Computed values

Compound	Symmetry	Case	Theory	Remark	Electron affinity χ [eV]
ordered MoSSe₀.₅Te₀.₅	-	As-on-S substitution (As_S) (site 2 of 2) in a sheet, 12.5% As-doped	HISS	doubtful	4.9
InBiS	-	sheet	hybrid DFT (HSE06)	-	3.2
Rb₂SbF₅ (rubidium pentafluoroantimonate(III))	Cmcm	(0 0 1) surface plane, 6.8 Å thick film	DFT (r2SCAN)	-	1.3
LiBa₂CuP₂ (11-20) surface	P-6m2	10.7 Å thick film	DFT-PBEsol	-	2.4
HBiSe₂O₆	Cc	isolated sheet, 3-layer stack	rVV10	doubtful	2.6
ordered CuTe₀.₅Se₁.₅ (0 1 0) surface	Cc	11.4 Å thick film	WC	-	4.6
GeI₂ (germanium(II) iodide)	R-3m	isolated sheet, 2-layer stack	rVV10	-	4.0
CaThI₆	C2/m	isolated sheet, 3-layer stack	r2SCAN+D3(BJ)	-	3.6
CsCu₂Cl₂I (1 0 0) surface	P2₁/m	21.2 Å thick film	DFT-PBEsol	-	2.4
BiIn₃Te₆	-	isolated sheet	DFT (r2SCAN)	-	4.3
HfWS4	P21	(100) surface, 11.3 Å film	HSE03	-	5.0
BaCaHgBi2	Cmc21	(010) surface, 9.3 Å film	HISS+SOC	-	1.8
In4GaN5	Imm2	(100) surface, 3.4 Å film	DFT (r2SCAN)	-	4.0
AuInTe₂	-	neutral Te on the In site (Te_In) in a sheet, 32-atom host supercell	DFT-PBEsol	-	4.4
NaAg₂TlSe₂ (11-20) surface	P-3m1	4.5 Å thick film	DFT (r2SCAN)	-	2.9
Zn₃S₂Se (11-20) surface	P3m1	3.9 Å thick film	DFT (r2SCAN)	-	3.0
tetragonal sodium tetrahydridoborate (1 1 0) surface	P4₂/nmc	9.0 Å thick film	sX-LDA	-	1.0
Sb₂SSe₂	R3m	isolated sheet, 1L	TASK	doubtful	4.5
ordered Mg₀.₂Cd₀.₄Hg₀.₄Te (11-20) surface	R3m	6.9 Å thick film	DFT (r2SCAN)	-	3.8
CsMgBi (1 0 0) surface	P4/nmm	7.5 Å thick film	TM	-	2.7
Ca₂SnTe₃ (11-20) surface	P-3m1	6.7 Å thick film	DFT (LDA)	-	4.0
NiWO₄ (nickel tungsten oxide)	P2₁/c	(0 0 1) surface plane, 5.0 Å thick film	DFT (r2SCAN)	-	5.0
MgZrN2	I41/amd	(110) surface, 4.7 Å film	DFT-PBEsol	-	3.6
ordered Mg₀.₄Cd₀.₆Se₀.₄Te₀.₆ (1 0 0) surface	I-4m2	6.7 Å thick film	r2SCAN+D4	-	3.7